At the r²SCAN+rVV10//rev-vdW-DF2 level, Ru(tmm)(CO)3 adsorbed on Ru(10-15) precovered with 8.9 CO per nm² (1.69 nm² cell, tmm: trimethylenemethane) (remark: the same calculation in rev-vdW-DF2 missed its lab check on clean surfaces; an adsorbed state may be short-lived; it may split as it lands) shows an adsorption energy relative to that on the clean surface (positive = destabilized) of 1.77 eV.

According to LAK on r²SCAN geometries, an O atom (bonded to 1 In, 1 Ga and 1 Zn; 2.69 Å from the defect) at an O vacancy holding one H (charge -1; as H on metal; the missing O was bonded to 3 In and 1 Ga; nearest metals In at 2.0 Å, Ga at 2.1 Å, In at 2.2 Å, In at 2.2 Å and Zn at 3.3 Å) in amorphous 3:1:2 indium-gallium-zinc oxide (remark: such values missed their lab check; a learned potential made the glass; it may ionize in a larger cell; metals trap two of the electrons, and in HSE06 such forms are almost never as stable as charge +1) has a C_Q (e²qQ/h) of ¹⁷O of 3.72 MHz.

According to r2SCAN, a V_O–2F complex near the HfO2/Ge(001) interface (d = 0.4 Å from interface 1 (upper Ge(001)/a-HfO2 interface) into amorphous HfO2) (remark: one site in one model; one charge is only metastable; includes a wider rearrangement of the stack; the same calculation in HSE06 missed its lab check) has a 0/-1 trap level above the germanium valence band edge of 0.59 eV, a 0/-2 trap level above the germanium valence band edge of 0.52 eV and a -1/-2 trap level above the germanium valence band edge of 0.44 eV.

According to HISS, an antimony-for-silicon substitution adjacent to a silicon-site vacancy in zincblende Si0.5Ge0.5 (alloy with ordered site occupancy, spin-only moment 0 μ_B at charge state +1, 1 μ_B at charge state 0) (remark: the same atoms are lower as another defect; a lower electronic state was found; the spin is unsure; such barriers missed their lab check, and real ones can be far lower) has an E_b (Marcus), electron capture, q = +1 of 1.23 eV and a Marcus hole-capture barrier, q = 0 of 0.11 eV.

According to RPBE on rescaled r²SCAN geometries, brittle cleavage along a (100) sheet of Hf solutes occupying Mo lattice sites in cubic molybdenum [Im-3m] (Γ_Hf = 2.52 nm⁻² (1 per 4 primitive 2D cells), cell charge q = 0, cleaved between atomic planes spaced by 1.58 Å) (remark: not checked against measurements; may be of another magnetic state) has a relaxed W_sep (total for the two surfaces) of 5.69 J m-2.

According to DD-PBE0 on HSE06 geometries, N on O's site next to Y on Al's site in alpha-Al2O3 [R-3c] (charge 0, spin 1/2, about C1 symmetry, nucleus: O with 3 Al at 1.81 to 1.96 Å and 1 Y at 2.06 Å, 4.22 Å from the atom with the most spin) has an isotropic ¹⁷O HFCC of -4.18 MHz, a ¹⁷O anisotropic HFCC A_aniso (A∥ = A_iso + 2A_aniso) of -2.19 MHz, a ¹⁷O quadrupolar coupling constant C_Q of 3.09 MHz and a net spin within the atom's Voronoi cell of 0.011 electrons.

At the HSE06-D3(BJ)//r²SCAN+rVV10 level, the reaction Zn(C2H5)2(g) + H* → ZnC2H5* + C2H6(g) (exchange with a surface group; the molecule's C atom bonds to the surface group's H atom, and the rest of the molecule stays on the surface) at a surface N atom on H-covered AlN(000-1) (3/4 of top-layer atoms capped by H, 1.00 nm² supercell) (remark: its k-points omit Γ, so the gap may be too wide) shows a vacuum-referenced LUMO level of the slab after the step and desorption of any gaseous product of -1.01 eV.

According to DD-PBE0 on HSE06 geometries, O on C's site next to Ti on Si's site in 4H-SiC [P63mc] (4H polytype, charge -1, spin 1/2, on the hexagonal site of C and the quasi-cubic site of Si, about Cs symmetry, nucleus: Si with 4 C at 1.85 to 1.89 Å, 2.93 Å from the atom with the most spin, mean of 2 alike) (remark: the isotropic part lacks core polarization) has a ²⁹Si isotropic hf coupling (A_xx + A_yy + A_zz)/3 of -23.2 MHz and an anisotropic part b of the silicon-29 hyperfine interaction (where A∥ = a + 2b) of -0.77 MHz.